First-principles data

Bi2O2Te (I4/mmm) was studied in r2SCAN (remark: without LO-TO splitting), where its maximum zone-center phonon frequency (no LO-TO splitting) equals 395 cm⁻¹. Within HSE06, La3SbBiAs (C2/c) (P = 2 GPa) is found to have an average DOS within approximately ±0.4 eV of the Fermi level of 0.105 states/eV per atom.